Simulation summary

* Li₂CuRhO₄ (P2/m): r2SCAN V/N 9 Å³ per atom
* W₄Cr₅ (I4/mmm): r2SCAN V/N 14 Å³ per atom
* SrCa₂InO (P4/mmm): r²SCAN+rVV10 V/N 24 Å³ per atom
* La₃Cu₂Ge₄ (C2/m): r2SCAN V/N 22 Å³ per atom
* FrCuAu₂S₂ (C2/m): r²SCAN+rVV10 V/N 28 Å³ per atom
* RbK₃Os₂O₆ (P3̄): r2SCAN V/N 22 Å³ per atom
* LaAgC (C2/m): r2SCAN V/N 21 Å³ per atom
* Ni₂CoSe₄ (P1̄): r2SCAN V/N 17 Å³ per atom